Simulation summary

manganese trifluoride (MnF$_3$) [Pm-3m, #221] by r²SCAN+U => E$_f$ -2.8 eV per atom; vs experiment: MnF3 (C2/c): formation enthalpy = -261 kcal/mol (298.15 K)
TlMgUCl6 [P-31c] by r²SCAN+U => E$_f$ -2.0 eV per atom
Ra$_2$Lu(BO$_3$)$_2$Cl [P2$_1$/m, #11] by r2SCAN => E$_f$ -3.1 eV per atom
C12H11Br2HgN9O [P-1] by r²SCAN+rVV10 => E$_f$ -0.1 eV per atom
Sr$_2$Au$_7$In$_2$ [C2/m, #12] by r2SCAN => E$_f$ -0.5 eV per atom
PdGa4Al [I4/mcm] by r2SCAN => E$_f$ -0.3 eV per atom
Ba$_{12}$Pd$_6$In [Im-3, #204] by r2SCAN => E$_f$ -0.5 eV per atom
Sc4GaTeSe2 [P2/m] by r2SCAN => E$_f$ -1.4 eV per atom